Calculated properties

According to r2SCAN meta-GGA, the (1 1 2) intermetallic Mg3ZrCd4 surface (P4/mmm, #123) (remark: on (112), next to Cd and Zr) has a r²SCAN co-adsorption energy of adjacent H2 fragments of -0.85 eV.
According to r2SCAN meta-GGA, HfGeTe3 (Pnma, #62) has a net magnetic moment μ of 0.00 μ_B/atom.
According to r2SCAN meta-GGA, Dy2Rh12As7 (P-3) has a formation energy of -0.77 eV per atom.
According to the study of a defect (r2SCAN, against HSE06's band edges), a P_O center in BaTe2O6 (Cmcm, #63) has an E_f(defect) at EF = (EV + EC)/2 for the most favorable chemical potentials of 5.80 eV.
At the r2SCAN meta-GGA level, ZrZn2In (P4/mmm) shows a formation energy of -0.36 eV per atom.
According to the study of doping limits (r2SCAN+rVV10, against HSE06's band edges), MgZn2Te3 (magnesium zinc telluride) (Cc, #9) has a depth of the n-type pinning level below the bottom of the conduction band of 0.50 eV and a p-type doping limit above the VBM of -0.22 eV.
According to HSE06 hybrid DFT, P2Te4O13 (P21/c) has a computed lowest direct bandgap of 4.51 eV.
According to RPBE, the (1 1 6) surface plane of Ca2Pt7AlAs3 (calcium platinum aluminum arsenide) (I-4m2, #119) (remark: on (116), nearest to Al) has an activation barrier Ea for dissociating gaseous O2 on the surface, calculated with the RPBE functional of 0.08 eV.
At the r2SCAN+rVV10 level, Si3As4 (I-42m, #121) shows a formation energy of -0.06 eV per atom.
According to r2SCAN meta-GGA, the (1 1 0) CuAsO4 surface (C2/c, #15) has a ΔE_ads of undissociated H2 at the r²SCAN level of -0.07 eV.
At the r2SCAN meta-GGA level, Y12Ni6Sb (yttrium nickel antimonide) (Im-3, #204) shows a formation energy of -0.41 eV per atom.
At the r2SCAN+rVV10 level, intermetallic Ca2CuAl (Fm-3m, #225) shows a computed band gap of 0.00 eV.